{"formula": "diamond-cubic Ge", "sg": "Fd-3m", "case": "Cu on Ge's site, at the measured lattice, charge 0, spin 1/2, about Cs symmetry, nucleus: Ge with 4 Ge at 2.44 to 2.45 Å, 3.96 Å from the atom with the most spin, mean of 2 alike", "xc": "PBEsol on HSE06 geometries", "remark": "probably depends on the cell's size; sensitive to the k-mesh; the isotropic part lacks core polarization", "isotropic ⁷³Ge hyperfine constant [MHz]": -2.90, "⁷³Ge dipolar hyperfine constant T (A∥ = a_iso + 2T) [MHz]": -0.87}